DFT results

tetragonal barium iron tantalate in P4/mmm, #123, S_O (next to 2 Ta), 1 in 24 by PBEsol+DMFT (remark: not the ground state) → largest lasting magnetic moment of any d shell in the paramagnetic regime 4.680 μB, maximum short-time (τ = 0) d-shell moment 4.710 μB
orthorhombic BaMg5Pt2 (010) in Immm, #71, 12.2 Å film by HISS → electronic density of states near the Fermi level (within about 0.2 eV) 0.465 states/eV per atom
ScNi4As2 in P42/mnm, (001) surface, 9.3 Å film by HSE06 (remark: doubtful: it includes the strain energy of another functional's geometry) → γ_surf 1.70 J m⁻²
Mg5Sc4 in I4/mmm, In substituting for Mg (next to 8 Mg and 4 Sc), 20% In by r2SCAN → electronic density of states near the Fermi level (within about 0.4 eV) 0.821 states/eV per atom